DFT results

Crystal, Space group, System, Functional, Volume [Å^3/atom]
NbWSe3Te, P3m1, +2% uniaxial strain along [1-100], r2SCAN+D3(BJ), 22.7
Nb2AsP, Imm2, -, DFT (PBE), 17.0